crystal; symmetry; case; theory; remark; result
C2H5(ads) → CH3CH(ads) + H(ads) on RuAl(110) with mixed Al/Ru termination; -; -; optB88-vdW//rev-vdW-DF2; the same calculation in rev-vdW-DF2 missed its lab check; barrier height from the adsorbed reactant to the transition state 0.25 eV
amorphous In-Zn-O with In:Zn = 1:2; -; "O atom (bonded to 2 In and 2 Zn; 2.83 Å from the defect) at interstitial H (charge +1; as a hydroxyl; nearest metals Zn at 2.3 Å, Zn at 2.5 Å, In at 2.7 Å, In at 2.7 Å and In at 2.7 Å)"; r2SCAN; "such values missed their lab check; a learned potential made the glass"; "¹⁷O NMR quadrupolar coupling parameter C_Q -3.98 MHz; quadrupolar asymmetry parameter ηQ 0.34"
α-quartz germanium dioxide; -; Mg_Ge, total magnetic moment 1 μB for q = +1 and 0 μB for q = 0; HISS; "it has rearranged away from the named sites; the same atoms are lower as another defect"; "ΔQ in the one-dimensional configuration coordinate diagram (+1/0) 2.86 amu^½ Å; largest shift in atomic position between the relaxed +1 and 0 charge states 0.29 Å"
Al3Ni2; P-3m1; one I atom captured by the Al monovacancy, lowest-energy V_Al site, I coordination: 5 Ni + 6 Al, incl. E_f(V_Al), μ_I from HI with H2 released, μ_Al from pure Al; r2SCAN+rVV10 on rescaled r2SCAN geometries; not checked against measurements; "solution energy E_sol excluding zero-point energy 3.24 eV; solution energy including r2SCAN zero-point energy 3.26 eV"
gas-phase reaction Mo(MeCp)(CO)(NO) + Si(CH3)(OSiH3)3 → Mo(Si(OSiH3)3)(MeCp)(CH3)(CO)(NO); -; "second reactant: a molecular model of a methyl; surface modeled: a low-k organosilicate"; r2SCAN-D4//ωB97X-D3(BJ); "not checked against measurements; part of the path wasn't followed, so the barrier may be higher"; singlet TS enthalpy relative to isolated reactants (T = 298 K) -10.8 kJ mol⁻¹
bare AlN (10-10) substrate; -; "O atom (in C12H10Co2O6; bonded to C, and to Al of the surface; O-C 1.28 Å, O-surface Al 1.88 Å; one of 3 alike) of reacted dicobalt hexacarbonyl tert-butylacetylene (rearranged), coverage = 0.59/nm2"; r2SCAN+rVV10; other products may be lower; height z (z = 0 at the top heavy atom of the adsorbate-free surface) 1.4 Å
hydroxylated α-cristobalite SiO2(101) with 4.9 single silanols per nm²; -; "reaction O-AlMeCl* + OH → O-AlMe(OH)* + Cl (ligand's substitution by a radical; following O-H* + AlMe2Cl → O-AlMeCl* + CH4; the grafted Al is bonded to one O and one OH of the surface), slab model with a 1.63 nm² lateral cell"; rev-vdW-DF2//r2SCAN+rVV10; not checked against measurements; "reaction energy ΔE, separated reactants → separated products -0.68 eV; reaction energy from separated reactants to adsorbed products, before desorption -1.26 eV; ΔE_des of the gaseous product 0.58 eV"
bare MgO (100) substrate; -; "surface Mg atom (bonded to 5 O, and to F of the adsorbate; level with the adsorbate-free surface's top heavy atom) beside intact adsorbed hexafluoroacetylacetone (enol), coverage = 0.71/nm2"; r2SCAN on r2SCAN+rVV10 geometries; "at best metastable, as a reacted form is lower; a bond of the surface opens"; "ground-state Bader charge of Mg 1.68 e; QTAIM charge of Mg in the presence of the core hole, including the hole's charge 2.28 e"
a-GeS2; -; reaction Ge-S + HBr → Ge-Br + H-S of one molecule with one Ge-S bond, lowest obtained in a survey of bonds of the same type; PBE0-D3(BJ) on r2SCAN+rVV10 geometries; "barely checked against measurements; a learned potential made the glass; probably about 0.2 eV too low, to judge by coupled cluster on molecules; the molecule may have easier ways to react"; E(TS) − E(free molecule) − E(empty glass) -0.24 eV
osmium (Os); P63/mmc; isolated 1.08 nm thick (0001) slab, 5-atomic-layer slab, ordered Cl adsorption on the top side at a coverage of 7.7 × 10¹⁴ atoms/cm², conduction along [1-100] at 300 K; RPBE on rescaled r2SCAN geometries; "not checked against measurements; the adsorbed atoms are so close that they probably repel and overlap"; "ballistic conductance per width G/W at -0.2 eV relative to the Fermi level 15.7 G₀/nm; ballistic conductance per width G/W at -0.1 eV relative to the Fermi level 16.9 G₀/nm; ballistic conductance per width G/W at +0.1 eV relative to the Fermi level 17.5 G₀/nm; ballistic conductance per width G/W at +0.2 eV relative to the Fermi level 18.2 G₀/nm"
Te_S–V_S complex with both defects in the same S plane of free-standing monolayer 2H-MoS2; -; -; HSE06; such sites, shapes and spins missed their lab check; "spin magnetic moment per supercell, charge state -1 1 μ_B; Te–Mo bond length to the nearest neighbor (q = -1) 2.68 Å; Bader charge of the Te atom in charge state -1 -0.18 e"
amorphous TiSi2O6; -; reaction Ti-O + NH3 → Ti-NH2 + H-O of one molecule with one Ti-O bond, at one 1.79 Å bond picked as typical, with the attacked Ti bonded to 4 O, and the leaving O to 1 Si and 1 Ti at an angle of 129° to the bond; r2SCAN+rVV10; "a learned potential made the glass; other bonds change too"; zero-point contribution to the precursor-state energy (referenced to the gas-phase molecule and pristine glass) 0.12 eV
otherwise clean Si0.5Ge0.5(001)-2×1, strained to the lattice of Si (−2.0%); -; "reaction Si2H5* → SiH2* + SiH3* (decomposition of an adsorbed fragment; the group's SiH3 moves to a surface Si atom that is two bonds from its site, and its Si atom bonds to a surface Ge atom that is two bonds from its site) at the two atoms of one dimer (Si-Si2H5 and Si-H), 2.36 nm² cell"; HSE06-D3(BJ)//r2SCAN+rVV10; "r2SCAN+rVV10 missed its lab check on barriers; a lower path may exist; one random arrangement of the alloy; other bonds change too; the product isn't quite the equation's; the reference surface isn't in its lowest form"; reverse activation energy 0.23 eV
the reaction Cu(hfac)(cod)* → Cu(cyclo[CCH2CH2CHCHCH2CH2CH])(hfac)* + H* on Al-terminated θ-CuAl2(001) precovered with 21.9 Cu per nm²; -; 1.83 nm² cell, cod: 1,5-cyclooctadiene, hfac: hexafluoroacetylacetonate; rev-vdW-DF2; "the surface itself rearranges; counts from the reactant's rearranged layer; the layer is metastable"; "r(C···H) of the scissile bond in the transition structure 1.74 Å; magnitude of the imaginary vibrational wavenumber at the saddle point, slab kept rigid 928 cm⁻¹; Bader charge on the adsorbate in the transition state (net) -0.69 e; ZPE(TS) − ZPE(reactant state) -0.18 eV"
amorphous In-Ga-O with In:Ga = 3:1; -; O atom (bonded to 2 In and 1 Ga at 1.91 to 2.12 Å), defect-free, melt-quenched sample 6; HSE06 on r2SCAN geometries; "such values missed their lab check; a learned potential made the glass"; ¹⁷O NMR quadrupolar coupling parameter C_Q 5.01 MHz
Mo(110), with half a layer of O in threefold hollows (2×1); -; "C atom (in C5H7O2; bonded to O and 2 C; one of 2 alike) of reacted acetylacetone (enol) (split into C5H7O2 (on Mo) and H (on Mo)), coverage 0.89 per nm²"; r2SCAN ΔSCF on r2SCAN+rVV10 geometries; "not checked against measurements; other products may be lower"; "core-level C 1s binding-energy shift (relative to C bonded to O and 2 C in gaseous Hacac, C-O 1.25 Å, C-C 1.43 to 1.50 Å, after adding the adsorbate-free surface's work function) -2.36 eV; initial-state part of the C 1s shift (relative to C bonded to O and 2 C in gaseous Hacac, C-O 1.25 Å, C-C 1.43 to 1.50 Å, after adding the adsorbate-free surface's work function) 1.79 eV; final-state (screening) part of the C 1s shift (relative to C bonded to O and 2 C in gaseous Hacac, C-O 1.25 Å, C-C 1.43 to 1.50 Å, after adding the adsorbate-free surface's work function) -4.15 eV"
O vacancy near the interface of amorphous Al2O3 on monolayer MoS2; -; 6.3 Å deep in amorphous Al2O3 from interface 2, site coordinated to 3 Al, EF = 0 measured from the VBM of 1L MoS2, molecular O2 reference; HISS; "one site in one model; includes a wider rearrangement of the stack; not converged with the cell's size; a lower structure may be missing; not checked against measurements"; E^f (q = +2) -1.52 eV
monoclinic ZrO2; P21/c; N on O's site next to Nb on Zr's site, charge -1, spin 1/2, on the O site with 4 Zr at a mean 2.21 Å, about C1 symmetry, nucleus: O with 2 Zr at 2.03 to 2.07 Å and 1 Nb at 2.12 Å, 2.12 Å from the atom with the most spin; DD-PBE0 on HSE06 geometries; -; "isotropic ¹⁷O hyperfine constant A_iso 2.27 MHz; uniaxial hyperfine constant b of the oxygen-17 nucleus (A∥ = a + 2b) -2.24 MHz; ¹⁷O nuclear quadrupole coupling e²Qq/h 1.06 MHz; ∫(ρ↑ − ρ↓) dV over the atom's Voronoi cell 0.020 electrons"
4H-silicon carbide; -; F_i-Mg_Si pair, 4H polytype, charge +1, C1 but nearly Cs symmetry, local vibrational mode: the 4th highest of 5, in a phonon gap; r2SCAN; "its lab check passed, but had no case like this; the ground state's spin is unsure"; "wave number within the harmonic approximation 668 cm⁻¹; vibrational frequency in the harmonic approximation with magnesium-26 rather than magnesium-24 in the defect center 662 cm⁻¹; harmonic vibrational frequency with carbon-13 substituted for carbon-12 at a neighbouring site 1.46 Å from the defect's fluorine atom 660 cm⁻¹"
beta-gallium oxide; C2/m; V_Ga-S_O pair, Ga site: 4-fold O coordination, mean distance 1.84 Å, O site: 3-fold Ga coordination, mean distance 1.87 Å, net moment 0 μB (q = +3) and 1 μB (q = +2); r2SCAN; "it has rearranged away from the named sites; the same atoms are lower as another defect; one charge is never the lowest (negative U)"; "ΔQ in the one-dimensional configuration coordinate diagram (+3/+2) 6.13 amu^½ Å; largest shift in atomic position between the relaxed +3 and +2 charge states 0.64 Å"
wurtzite gallium nitride; -; N_i-Sc_Ga pair, charge +2, spin 1/2, about Cs symmetry, nucleus: N with 1 N at 1.18 Å, 1 Ga at 2.04 Å and 1 Sc at 2.37 Å, part of the defect and with the most spin, mean of 2 alike; r2SCAN on HSE06 geometries; in a test radical the isotropic part was over 25% off the all-electron value; "¹⁴N Fermi contact hyperfine constant 19.9 MHz; dipolar hyperfine coupling T of ¹⁴N (A∥ = A_iso + 2T) 20.9 MHz"
a-CaMgSi2O6; -; reaction Si-O + HF → Si-F + H-O of one molecule with one Si-O bond, at one 1.6 Å bond picked as typical, with the attacked Si bonded to 4 O, and the leaving O to 1 Si, 1 Mg and 1 Ca at angles of 118° and 144° to the bond, before the molecule comes; r2SCAN+rVV10; a learned potential made the glass; "Bader charge on the attacked Si atom 3.22 e; q_Bader(leaving O) -1.62 e"
reaction Co(tmeda)Cl2* + O* → Co(CH3N(CH3)CH2CHN(CH3)CH3)Cl2* + OH* on Co(0001); -; tmeda: tetramethylethylenediamine; harmonic transition-state theory on r2SCAN+rVV10//rev-vdW-DF2; "the same calculation in rev-vdW-DF2 missed its lab check on barriers; a bond is so stretched that an adsorbate may be little more than its pieces; its magnetic state may differ from rev-vdW-DF2's; the barrier may be far too high, as the path may not begin at the reactant's lowest pose; further bonds break past the saddle"; "log10 of the forward rate constant in site⁻¹ s⁻¹ at 200 °C and unit coverages -13.5; log10 of the forward rate constant in site⁻¹ s⁻¹ at 300 °C and unit coverages -8.5; log10 of the forward rate constant in site⁻¹ s⁻¹ at 400 °C and unit coverages -5.0"
aqueous conversion of [Cu(C6H5N3)2(H2O)4]²⁺ (octahedral, doublet, ligand bound by 2 ring N, protonated at ring N ×2) to [Cu(C6H5N3)2(H2O)3]²⁺ (square pyramidal, doublet, ligand bound by 2 ring N, protonated at ring N ×2); -; "balanced by liquid water; ligand, in any protonation state: benzotriazole"; ωB97M-V/SMD//B3LYP-D4 with 12 explicit outer waters and a learned potential's vibrations; "not checked against measurements; unsure by about 10 kJ/mol"; change in standard Gibbs free energy at 25 °C 7.0 kJ mol⁻¹
InP; F-43m; Mn on In's site at the In core of the perfect 60° dislocation, Burgers vector 1/2⟨110⟩, line along ⟨110⟩, glide plane (111), core structure: glide set, with a 5/7 ring and a single period, one defect per 16.7 Å of line; r2SCAN; "not checked against measurements; includes the potential of a charged line, which depends on the cell"; ε(0/-1) − E_VBM,bulk at the core 0.46 eV
Ti; P63/mmc; free-standing 1.02 nm diameter [10-10] nanowire, 24 atoms per repeat; r2SCAN; -; "fractional coordination loss 1 − ⟨Z⟩/Z_bulk of the ideal cut (neighbors within 3.45 Å) 27 %; undercoordinated atom fraction (as cut, before relaxation) 75 %"
first transition state in the aqueous cleavage of the Si-Si bond of SiH(OSiH3)2-SiH3 (a cluster model of silicon's native oxide) by NH2O⁻; -; "3 further explicit waters, etchant at 1 mol/L, associative path; at this point: Si-O forms and H transfer"; ωB97M-V/SMD//B3LYP-D4; -; "Si(central)–Si(leaving) Wiberg index 0.92; IAO partial charge of the central Si 1.18 e; partial charge on the leaving silicon from intrinsic atomic orbital analysis 0.32 e; forming-bond Si–O Wiberg index 0.21"
bare Ni(111) surface; -; ordered monolayer of the phosphonic acid C8H19O3P (R-PO(OH)2 → RPO3H* + ½ H2, R = octyl), 3.21 × 10¹⁴ molecules/cm², 1 per cell; r2SCAN+rVV10 on rev-vdW-DF2 geometries; not checked against measurements; "SAM formation energy per molecule vs the unfunctionalized surface and gas-phase precursor (negative if exothermic) -2.41 eV; work function of the unfunctionalized surface 5.02 eV"
amorphous In-Zn-O with In:Zn = 1:5; -; "In atom (bonded to 5 O; 3.58 Å from the defect) at interstitial H (charge +1; as a hydroxyl; nearest metals Zn at 2.2 Å, Zn at 2.3 Å, Zn at 2.4 Å, Zn at 2.5 Å and Zn at 2.6 Å)"; r2SCAN; "not checked against measurements; a learned potential made the glass; without the cell's charged background, about 0.2 eV higher per unit of positive charge; with the core hole its sign may differ"; "initial-state ΔBE(In 1s) vs. the In mean in the defect-free film 0.07 eV; defect-induced initial-state shift in the In 1s binding energy of the same atom -0.08 eV"
N diffusion along the coincidence interface of Ru(0001) with N-terminated wurtzite AlN(000-1); -; matched at 4:3 surface cells, rotated by 30°, AlN strained by 0.5% and 0.5%; RPBE; "the same calculation in r2SCAN missed its lab check; an idealized interface"; "energy penalty for substitutional occupancy by N relative to its most stable state there 0.00 eV; interstitial nitrogen energy relative to the most stable nitrogen state there 0.07 eV"
hydroxylated wurtzite ZnO(0001) (5.6 bridging OH/nm²); -; N atom (bonded to 2 C, and to Zn of the surface) of intact adsorbed pyridine, coverage = 0.92/nm2; r2SCAN ΔSCF on r2SCAN+rVV10 geometries; "not checked against measurements; the slab has an unscreened polarization field; a bond of the surface opens"; initial-state part of the N 1s shift (relative to N bonded to 2 C in gaseous pyridine) 0.91 eV
pristine CoSi2(111) slab with Si-Co-Si trilayer termination after O adsorption at 3.6 per nm²; -; periodic surface cell, 1.10 nm² in area; r2SCAN+rVV10; a rebuilt layer, which a real surface needn't reach; "Q_Bader (mean, before modification) of surface Si that ends up bonded to 1 added O 0.41 e; mean Bader charge of surface Si bonded to 1 added O, after modification 1.16 e; mean d(Si–Co) of intact back bonds, pre-modification, surface Si receiving 1 added O 2.264 Å; avg. Si-Co back bond length, modified surface, intact bonds, surface Si with 1 added O 2.322 Å"